Simulation summary

Formula & Symmetry & Case & Theory & MLIP-predicted lowest ω_opt(Γ) (< 0 if imaginary) [cm-1] & Maximum phonon frequency at Γ from a machine-learned interatomic potential (no NAC) [cm-1] & Lowest phonon frequency at cell-doubling wavevectors from a machine-learning potential (negative if imaginary) [cm-1] & Imaginary soft-mode frequency from an ML potential (most negative value, 0 if none) [cm-1] & Phonon ω_max (MLIP) [cm-1] \\
\hline
TiNbH3 & #39 & element: H & PET-OMat, harmonic (on a structure that the potential relaxed and DFT didn't) & -38 & 1350 & -50 & -50 & 1385 \\